tetragonal Au2CuSn (P4mm)
functional: DFT (PBEsol)
cell length a: 3.515 Å
cell parameter along the c axis: 5.593 Å
mass density: 13.85 g/cm3
mean nearest-neighbour (NN) spacing: 2.682 Å
mean interatomic distance between copper and its 10 nearest neighbouring atoms: 2.824 Å

monoclinic GeSiO4 (P2_1)
functional: DFT (PBE)
cell length a: 5.077 Å
cell parameter along the b axis: 5.115 Å
cell parameter along the c axis: 7.147 Å
mass density: 2.947 g/cm3
conventional unit cell angle β: 90.27 deg
mean interatomic distance between silicon and its 4 nearest neighbouring atoms: 1.630 Å

hafnium disulfide, 2D slab
functional: DFT (PBE)
cell length a: 3.542 Å
mean nearest-neighbour (NN) spacing: 2.578 Å
vertical height h between the lowest and highest atoms: 3.138 Å
mean interatomic distance between hafnium and its 6 nearest neighbouring atoms: 2.578 Å

trigonal GeSi3C3Sn (P3m1)
functional: DFT (PBE)
cell length a: 3.403 Å
cell parameter along the c axis: 11.40 Å
mass density: 4.526 g/cm3
mean nearest-neighbour (NN) spacing: 1.968 Å
shortest nearest-neighbor distance: 1.871 Å

TiTaNbC3 (P3m1)
functional: DFT (PBE)
cell length a: 3.139 Å
cell parameter along the c axis: 7.668 Å

monoclinic InGaAlP3 (Cm)
functional: DFT (PBE)
cell length a: 13.25 Å
cell parameter along the b axis: 3.990 Å
cell parameter along the c axis: 5.660 Å
mass density: 3.737 g/cm3
mean nearest-neighbour (NN) spacing: 2.409 Å
conventional unit cell angle β: 115.3 deg

trigonal NbW3S7Se (P3m1)
functional: r²SCAN+D3(BJ)
cell length a: 3.223 Å
cell parameter along the c axis: 24.78 Å

tetragonal CdHgBr2I2 (P-4m2), Te_I center, substituted fraction x = 1/8
functional: PBE+D3(BJ)
cell length a: 4.307 Å
cell parameter along the c axis: 11.77 Å
average distance from the impurity site to the 2 nearest atoms: 2.775 Å
per-atom volume change ΔV/V_0: -0.678 %